Q: What does r2SCAN+U give for B1 Ce1 Cr1 O5 [C2/c]?
A: The hole effective mass along the c axis is 1.4 m_e, the mh* (∥ b) is 21 m_e and the effective hole mass mh along the reciprocal axis a* is 35 m_e.

Q: What does r2SCAN+rVV10 give for FrSnS3 [P-1]?
A: The valence-band hole effective mass at an angle of 22° to the reciprocal axis a* is 2.6 m_e, the effective mass of holes in a direction inclined at 17° to [11−1] is 5.8 m_e and the effective mass of holes in a direction inclined at 14° to [1−1−1] is 22 m_e.

Task: estimate the r2SCAN+rVV10 result for Ag1 La1 Sn1 Te3 [Cmcm].
Answer: mh* along a 0.24 m_e, mh* (∥ b) 0.60 m_e and hole effective mass along the c axis 1.4 m_e

Q: What does r2SCAN+rVV10 give for As2 Ba1 Mg2 [Pnma]?
A: The mh* along a is 0.46 m_e, the mh* (∥ b) is 1.2 m_e and the hole effective mass along the c axis is 1.3 m_e.

Task: estimate the r2SCAN result for Y3O3Te [R-3].
Answer: hole effective mass in the ab plane 1.8 m_e and hole effective mass along the c axis 11 m_e

Q: What does r2SCAN+U give for Ag1 Ba1 F6 Ni1 [C2]?
A: The mh at 11° to [100] is 8.8 m_e.

Q: What does r2SCAN+rVV10 give for Cs5 Ga3 Se7 [C2/m]?
A: The mh* along a is 3.4 m_e, the mh* (∥ b) is 3.6 m_e and the effective mass of holes along c* is 26 m_e.

Task: estimate the r2SCAN result for Mo3 O12 Sm2 [C2/c].
Answer: mh at 11° to [100] 5.4 m_e, valence-band hole effective mass at an angle of 11° to the reciprocal axis c* 12 m_e and mh* (∥ b) 31 m_e

Q: What does r2SCAN give for F10 Hg4 Pb1 [I4/m]?
A: The hole effective mass in the ab plane is 10 m_e and the hole effective mass along the c axis is 1.9 m_e.

Q: What does r2SCAN+rVV10 give for Co1 O8 Pt3 [R-3m]?
A: The hole effective mass in the ab plane is 1.8 m_e and the hole effective mass along the c axis is 14 m_e.

Q: What does r2SCAN give for Ge1 K1 Np1 O5 [C2/c]?
A: The valence-band hole effective mass at an angle of 17° to the reciprocal axis a* is 12 m_e and the mh* (∥ b) is 29 m_e.

Q: What does r2SCAN give for Ca2RhNbO6 [P21/c]?
A: The effective mass of holes along c* is 3.7 m_e, the mh* (∥ b) is 4.7 m_e and the mh* along a is 5.1 m_e.